Q: What does DFT (r2SCAN) give for Ir2GdSi2 (#139)?
A: The maximum local moment m_max is 7.11 Bohr magnetons, the spontaneous magnetization is 0.00 T, the absolute spin polarisation at the Fermi level is 0.0 % and the lowest energy among non-FM spin configurations, referenced to FM is -28 meV per magnetic atom.